Computed values

Compound; Case; Functional; Remark; First-neighbour distance of the Ba atom [angstrom]
Ba interstitial in a-Si2N2O; charge 0 e, most stable site in each amorphous cell, cell-averaged; DFT-r2SCAN; "this method missed its lab check; a learned potential made the glass; the guest binds to a flaw of the glass in some cells"; 2.56